Simulation summary

HSE06 hybrid DFT predicts that InTaNi2 (P4/mmm, no. 123) has a second-order elastic constant C13 of 105.3 GPa, a second-order elastic constant C33 of 241.4 GPa, a second-order elastic constant C44 of 47.36 GPa, a Poisson's ratio ν_H in the Hill approximation of 0.328, a polycrystalline longitudinal sound velocity of 4.579 km s⁻¹ and a polycrystalline transverse sound velocity of 2.315 km s⁻¹.

DFT (PBEsol) gives WRu8 (I4/mmm, no. 139) a compression modulus of 339 GPa.

HLE17 gives Ag4SF2 (I4/mmm, no. 139) a directionally averaged hole effective mass (harmonic mean) of 1.119 mₑ.

PET-OMAD-S (machine-learned potential) gives PbZn7O8 (P3m1) (+3% biaxial strain in the (0001) plane) a strain energy of 12.47 meV/atom and a half-trace of the in-plane stress tensor (compression negative) of 5.120 GPa.